DFT results

HSE06@PBE run on rhombohedral KNbS₃ in R3m finished: calculated Eg = 1.12 eV